Calculations on the reaction [C5H5N]* + Mo(CO)6 → [C5H5N]Mo(CO)5* + CO at a full inhibitor layer of pyridine (bound by pyridine → pyridine*; 0.9 per nm²) on OH-terminated amorphous Al₂O₃ (7.2 OH nm⁻²) (1.11 nm² supercell, gas pressure 10 Pa) with transition-state theory on r²SCAN+rVV10 (remark: not checked against measurements; from a constrained structure, not a true saddle; one patch of a glass that a learned potential made; the slab has a lower form; with estimated vibrations) yield a log10(ν / s⁻¹) of the reaction out of the adsorbed state at 250 °C of 12.3 and a log10 of the rate constant from the adsorbed state in s⁻¹ at 250 °C of -10.3. With transition-state theory on r²SCAN+rVV10, we obtain for the reaction [CHO2]* + Ru(EtCp)2 → EtCp* + [CHO2]Ru(EtCp)* (Ru(EtCp)2 = bis(ethylcyclopentadienyl)ruthenium) at a full inhibitor layer of HCOOH (bound by HCOOH → CHO2* + ½ H2; 7.6 per nm²) on clean Ru(0001) (1.57 nm² supercell, gas pressure 10 Pa) (remark: not checked against measurements; from a constrained structure, not a true saddle; its electronic state is in doubt; with estimated vibrations) a log10(ν / s⁻¹) of the reaction out of the adsorbed state at 250 °C of 12.8 and a log10 of the rate constant from the adsorbed state in s⁻¹ at 250 °C of -32.4. Calculations on the reaction OctPO3H2 → C8H18O3P* + H* (by C-H scission; OctPO3H2 = octylphosphonic acid) on clean Cu(111) (1.48 nm² supercell, gas pressure 10 Pa) with transition-state theory on r²SCAN+rVV10 (remark: this method missed its lab check on sticking probabilities; crowded by its periodic images; with estimated vibrations) yield a log10(ν / s⁻¹) of the reaction out of the adsorbed state at 250 °C of 13.4 and a log10 of the rate constant from the adsorbed state in s⁻¹ at 250 °C of -0.6. Calculations on the reaction HfI4 → HfI3* + I* at a full inhibitor layer of butanal (bound by butanal → C4H7O* + ½ H2; 4.0 per nm²) on bare W(110) (1.48 nm² cell, gas at 10 Pa) with transition-state theory on r²SCAN+rVV10 (remark: not checked against measurements; from a constrained structure, not a true saddle; the inhibitors move aside, over an unknown barrier; with estimated vibrations) yield a log10(ν / s⁻¹) of the reaction out of the adsorbed state at 250 °C of 12.1 and a log10 of the rate constant from the adsorbed state in s⁻¹ at 250 °C of -3.4. With transition-state theory on r²SCAN+rVV10, we obtain for the reaction [C2H5S]* + HfCl4 → Cl* + [C2H5S]HfCl3 at a full inhibitor layer of ethanethiol (bound by EtSH + OH* → C2H5S* + H2O; 3.3 per nm²) on amorphous HfO2 with 6.7 OH per nm² (1.19 nm² cell, gas at 10 Pa) (remark: not checked against measurements; from a constrained structure, not a true saddle; one patch of a glass that a learned potential made; the constraint may raise the top; the products lie above the transition state; with estimated vibrations) a log10(ν / s⁻¹) of the reaction out of the adsorbed state at 250 °C of 13.1 and a log10 of the rate constant from the adsorbed state in s⁻¹ at 250 °C of 4.4. With transition-state theory on r²SCAN+rVV10, we obtain for the reaction O-H* + MoOCl4 → O-MoCl4(OH)* on OH-terminated amorphous Ta₂O₅ (4.7 OH nm⁻²) (1.27 nm² supercell, gas pressure 10 Pa) (remark: this method missed its lab check on sticking probabilities; includes a surface proton's move; one patch of a glass that a learned potential made; the slab has a lower form; with estimated vibrations) a log10(ν / s⁻¹) of the reaction out of the adsorbed state at 250 °C of 12.6 and a log10 of the rate constant from the adsorbed state in s⁻¹ at 250 °C of 6.5. With transition-state theory on r²SCAN+rVV10, we obtain for the reaction O-[C3H9Si]* + Hf(NMe2)4 → O-Hf(NMe2)3* + [C3H9Si]NMe2 (Hf(NMe2)4 = tetrakis(dimethylamido)hafnium) at a full inhibitor layer of (dimethylamino)trimethylsilane (bound by SiMe3(NMe2) + H* → SiC3H9* + C2H7N; 3.4 per nm²), less one molecule per cell, on OH-terminated amorphous InGaZnO₄ (6.9 OH nm⁻²) (1.16 nm² supercell, gas pressure 10 Pa) (remark: not checked against measurements; one patch of a glass that a learned potential made; the slab has a lower form; with estimated vibrations) a log10(ν / s⁻¹) of the reaction out of the adsorbed state at 250 °C of 8.6 and a log10 of the rate constant from the adsorbed state in s⁻¹ at 250 °C of -15.0. With transition-state theory on r²SCAN+rVV10, we obtain for the reaction Hacac → acac* + H* (by O-H scission; Hacac = acetylacetone (enol)) on bare Co(0001) (0.84 nm² cell, gas at 10 Pa) (remark: this method missed its lab check on sticking probabilities; with estimated vibrations) a log10(ν / s⁻¹) of the reaction out of the adsorbed state at 250 °C of 13.2 and a log10 of the rate constant from the adsorbed state in s⁻¹ at 250 °C of 7.7. With transition-state theory on r²SCAN+rVV10, we obtain for the reaction O-H* + Ge2H6 → O-GeH2(GeH3)* + H2 on dehydrated surface of amorphous SiO₂ bearing strained, exposed Si centers and 1.4 free OH groups per square nanometer (1.45 nm² supercell, gas pressure 10 Pa) (remark: this method missed its lab check on sticking probabilities; one patch of a glass that a learned potential made; the slab has a lower form; with estimated vibrations) a log10(ν / s⁻¹) of the reaction out of the adsorbed state at 250 °C of 11.2 and a log10 of the rate constant from the adsorbed state in s⁻¹ at 250 °C of -7.5. Calculations on the reaction [C4H9O3P]H* + Ru(EtCp)2 → [C4H9O3P]Ru(EtCp)* + EtCpH (Ru(EtCp)2 = bis(ethylcyclopentadienyl)ruthenium) at a full inhibitor layer of butylphosphonic acid (bound by BuPO3H2 + OH* → PC4H10O3* + H2O; 5.6 per nm²), less one molecule per cell, on Cu₂O(100) with 5.6 bridging OH/nm² (model of native copper oxide) (1.43 nm² supercell, gas pressure 10 Pa) with transition-state theory on r²SCAN+rVV10 (remark: not checked against measurements; from a constrained structure, not a true saddle; the reference layer relaxed to a lower form; with estimated vibrations) yield a log10(ν / s⁻¹) of the reaction out of the adsorbed state at 250 °C of 14.0 and a log10 of the rate constant from the adsorbed state in s⁻¹ at 250 °C of -33.8. With transition-state theory on r²SCAN+rVV10, we obtain for the reaction Ru(EtCp)(dmpd) → Ru(EtCp)* + dmpd* (Ru(EtCp)(dmpd) = (2,4-dimethylpentadienyl)(ethylcyclopentadienyl)ruthenium) at a full inhibitor layer of butanethiol (bound by BuSH → C4H9S* + ½ H2; 5.6 per nm²), less one molecule per cell, on bare TiN(100) (1.78 nm² cell, gas at 10 Pa) (remark: not checked against measurements; from a constrained structure, not a true saddle; its electronic state is in doubt; the inhibitors move aside, over an unknown barrier; the reference layer relaxed to a lower form; with estimated vibrations) a log10(ν / s⁻¹) of the reaction out of the adsorbed state at 250 °C of 13.6 and a log10 of the rate constant from the adsorbed state in s⁻¹ at 250 °C of -68.4. Calculations on the reaction aniline → NHPh* + H* (by N-H scission, opening one of the surface's Si-N bonds) on β-Si₃N₄(0001) with 6.0 Si-H/nm² and 6.0 NH/nm² (1.50 nm² supercell, gas pressure 10 Pa) with transition-state theory on r²SCAN+rVV10 (remark: this method missed its lab check on sticking probabilities; with estimated vibrations) yield a log10(ν / s⁻¹) of the reaction out of the adsorbed state at 250 °C of 12.2 and a log10 of the rate constant from the adsorbed state in s⁻¹ at 250 °C of -6.8. With transition-state theory on r²SCAN+rVV10, we obtain for the reaction MoO2Cl2 → MoO2Cl* + Cl* on hydroxylated m-ZrO₂(1̄11), bridging OH coverage 4.5 nm⁻² (1.33 nm² supercell, gas pressure 10 Pa) (remark: this method missed its lab check on sticking probabilities; includes a rearrangement of the surface; other bonds change too; with estimated vibrations) a log10(ν / s⁻¹) of the reaction out of the adsorbed state at 250 °C of 12.8 and a log10 of the rate constant from the adsorbed state in s⁻¹ at 250 °C of 6.9. With transition-state theory on r²SCAN+rVV10, we obtain for the reaction HfCpCl3 → Hf(C5H5)Cl2* + Cl* (opening one of the surface's Si-Si bonds; HfCpCl3 = trichloro(cyclopentadienyl)hafnium) on Si(100) (2×1) reconstructed surface with every dimer atom capped by one H (1.18 nm² supercell, gas pressure 10 Pa) (remark: this method missed its lab check on sticking probabilities; with estimated vibrations) a log10(ν / s⁻¹) of the reaction out of the adsorbed state at 250 °C of 11.9 and a log10 of the rate constant from the adsorbed state in s⁻¹ at 250 °C of -5.2. Calculations on the reaction butanal → C4H7O* + H* (by C-H scission) on amorphous WO₃ surface bearing 4.1 OH groups per square nanometer, a model of the native oxide on W metal (1.46 nm² supercell, gas pressure 10 Pa) with transition-state theory on r²SCAN+rVV10 (remark: this method missed its lab check on sticking probabilities; a higher saddle may lie on the way; an unconfirmed saddle; its electronic state is in doubt; one patch of a glass that a learned potential made; with estimated vibrations) yield a log10(ν / s⁻¹) of the reaction out of the adsorbed state at 250 °C of 11.7 and a log10 of the rate constant from the adsorbed state in s⁻¹ at 250 °C of -10.9. With transition-state theory on r²SCAN+rVV10, we obtain for the reaction MoOCl4 → MoCl4* + O* at a full inhibitor layer of acetylacetone (enol) (bound by Hacac → C5H7O2* + ½ H2; 3.3 per nm²) on clean Mo(110) (1.54 nm² supercell, gas pressure 10 Pa) (remark: not checked against measurements; each molecule is taken to wait as the bound ion; from a constrained structure, not a true saddle; the adsorbed precursor is ionized, so this holds only at about one per cell; the inhibitors move aside, over an unknown barrier; with estimated vibrations) a log10(ν / s⁻¹) of the reaction out of the adsorbed state at 400 °C of 12.2 and a log10 of the rate constant from the adsorbed state in s⁻¹ at 400 °C of 7.0.